Simulation summary

HSE predicts that substitutional Ir on the Si site (IrSi) in zinc-blende GeSi (ordered model, charge +1) (remark: from a small supercell, whose images affect the defect strongly) has an isotropic on-site force constant of Ir of 16.9 eV/Å².